formula & space group & system & method & theoretical largest energy gap near the Fermi level [eV] & theoretical highest occupied to lowest unoccupied eigenvalue gap [eV] \\
\hline
NaHgPbSb & F4̄3m & Bi_Sb, 1/8 substitution & r²SCANh & 0.299 & 0.299 \\